Simulation summary

Calculations on ordered KI0.75Cl0.25 (space group Pm-3m, cubic) with PBE+SOC (remark: doubtful: the cell and its end members may not have kept one structure) yield an energy relative to the composition-weighted average of KI and KCl in their Fm-3m forms of 33.55 meV per atom.